Computed values

When gallium monophosphide is calculated with r²SCAN, the net magnetic moment is 0.00 μB/atom.
When Sn2CdHf9 (#123) is calculated with GGA-PBEsol, the net magnetic moment is 0.00 μB/atom.
When Ta5C4N (I4/m) is calculated with r²SCAN, the net magnetic moment is 0.00 μB/atom.
We ran r²SCAN on AlCuTi2Hf5 (#65) and found that its net magnetic moment is 0.00 μB/atom.
We ran r²SCAN on AlFe10Mn4B4 (#115) and found that its net magnetic moment is 1.81 μB/atom.
When anatase hafnium(IV) oxide (#141) is calculated with r²SCAN, the net magnetic moment is 0.00 μB/atom.
We ran GGA-PBEsol on Al3CuNi (#156) and found that its net magnetic moment is 0.00 μB/atom.
We ran r²SCAN on Ti3MnN4 (#139) and found that its net magnetic moment is 0.00 μB/atom.
When IrRuEr2 (#225) is calculated with r²SCAN (remark: 4f moments left out), the net magnetic moment is 0.00 μB/atom.
When ThCr2Si2-type Co2LaSi2 is calculated with r²SCAN, the net magnetic moment is 0.00 μB/atom.
We ran r²SCAN on Ta5HfC4 (#12) and found that its net magnetic moment is 0.00 μB/atom.
We ran r²SCAN on Ta4CN3 (P-6m2) and found that its net magnetic moment is 0.00 μB/atom.
We ran r2SCAN+rVV10 on In4ClF3 (#146) and found that its net magnetic moment is 0.00 μB/atom.
We ran r²SCAN on Mo3V5Ti4B8C4 (#38) and found that its net magnetic moment is 0.00 μB/atom.
We ran r²SCAN on GaTi3C (#63) and found that its net magnetic moment is 0.00 μB/atom.
When Na7CuTe2O10 (P-1) is calculated with r²SCAN, the net magnetic moment is 0.00 μB/atom.